Simulation summary

| compound | case | method | remark | energy of the transition state less that on the clean surface, both relative to the gas [eV] |
|---|---|---|---|---|
| reaction Ru(CH2CHCHCH2)(PhEt)* → Ru(cyclo[C(CHCH3)CHCHCHCHCH])(CH2CHCHCH2)* + H* on Ru(0001) precovered with 0.6 PhEt per nm² | 1.59 nm² cell, PhEt: ethylbenzene | rev-vdW-DF2 | this method missed its lab check on clean surfaces' barriers; the barrier may be far too high, as the path may not begin at the reactant's lowest pose | 0.39 |
| reaction AlH3(N(CH3)3)* → AlH2(N(CH3)3)* + H* on Ir(111) precovered with 3.1 acac per nm² | 1.61 nm² cell, acac: acetylacetonate | RPBE//rev-vdW-DF2 | the layer has a lower arrangement that the search missed; the layer rearranges into a higher form than its reference, and a lower one may exist; the search may have missed a lower arrangement of the layer; the clean surface's cell may differ in width | 2.24 |
| reaction Rh(C2H4)2(acac)* → Rh(C2H4)(acac)* + C2H4* on Rh(211) precovered with 7.9 O per nm² | 1.78 nm² cell, acac: acetylacetonate | RPBE//rev-vdW-DF2 | the surface itself rearranges; DFT didn't follow the whole path; it binds differently on the clean surface | 1.94 |
| the reaction AlH(CH3)2* → AlH(CH3)* + CH3* on Al/Sc-terminated Al3Sc(111) precovered with 4.3 N(CH3)2 per nm² | 1.16 nm² cell | rev-vdW-DF2 | this method missed its lab check on clean surfaces' barriers; the barrier may be far too high, as the path may not begin at the reactant's lowest pose; the surface itself rearranges; it binds differently on the clean surface | 1.02 |
| surface reaction CH3CH(CH3)OH_ads → CH3CH(CH2)OH_ads + H_ads on Mo(110) with 10.7 × 10¹⁴ cm⁻² of preadsorbed CO | 1.12 nm² of surface per periodic cell | r²SCAN+rVV10//rev-vdW-DF2 | the same calculation in rev-vdW-DF2 missed its lab check on clean surfaces' barriers; it binds differently on the clean surface | 1.00 |
| Si2H6* → SiH3SiH2* + H* on Si-terminated C54-TiSi2(111) with preadsorbed C6H6 at 1.7 nm⁻² | 1.82 nm² of surface per periodic cell | rev-vdW-DF2 | this method missed its lab check on clean surfaces' barriers; the clean surface's value is doubtful; the clean surface's cell may differ in width | -0.06 |
| reaction Co(acac)3* → Co(acac)2* + acac* on Si-terminated CoSi2(111) precovered with 4.0 Si per nm² | 1.49 nm² cell, acac: acetylacetonate | rev-vdW-DF2 | this method missed its lab check on clean surfaces' barriers; DFT didn't follow the whole path; it binds differently on the clean surface; the clean surface's cell may differ in width; the clean surface's value is doubtful | -0.84 |
| reaction NiCp2* → Ni(cyclo[CCHCHCHCH])(Cp)* + H* on Ni/Si-terminated NiSi(111) precovered with 5.2 Cl per nm² | 1.54 nm² of surface per periodic cell | RPBE//rev-vdW-DF2 | the layer rearranges into a higher form than its reference, and a lower one may exist; the search may have missed a lower arrangement of the layer | 1.22 |
| SiH3N(CH3)2(a) → SiH2N(CH3)2(a) + H(a) on Si-terminated t-WSi2(112) predosed to a coverage of 8.0 Cl atoms/nm² | 1.24 nm² of surface per periodic cell | optB88-vdW//rev-vdW-DF2 | the same calculation in rev-vdW-DF2 missed its lab check on clean surfaces' barriers; the layer has a lower arrangement that the search missed; the surface itself rearranges; may include a further rebuilding of the surface; it binds differently on the clean surface | 1.99 |
| the reaction RhCl(CO)2* → RhCl(CO)* + CO* on Al/Rh-terminated RhAl(110) precovered with 15.8 Al per nm² | 1.01 nm² cell | r²SCAN+rVV10//rev-vdW-DF2 | the same calculation in rev-vdW-DF2 missed its lab check on clean surfaces' barriers; the barrier may be far too high, as the path may not begin at the reactant's lowest pose; the saddle has no imaginary mode on a rigid slab; the surface itself rearranges; the clean surface's value is doubtful | -0.05 |
| reaction CoCp2* → Co(cyclo[CCHCHCHCH])(Cp)* + H* on Co/Si-terminated CoSi(100) precovered with 5.1 CH3 per nm² | 1.56 nm² of surface per periodic cell | RPBE//rev-vdW-DF2 | - | 0.89 |
| reaction Ru(Me-amd)2(CO)2* → Ru(Me-amd)(CO)2* + Me-amd* on Al-terminated RuAl(100) precovered with 14.9 Al per nm² | 1.61 nm² cell, Me-amd: N,N'-dimethylacetamidinate | r²SCAN+rVV10//rev-vdW-DF2 | the same calculation in rev-vdW-DF2 missed its lab check on clean surfaces' barriers; the surface itself rearranges; the layer is metastable; the clean surface was searched harder than the layer; DFT didn't follow the whole path; it binds differently on the clean surface; the clean surface's value is doubtful | -0.71 |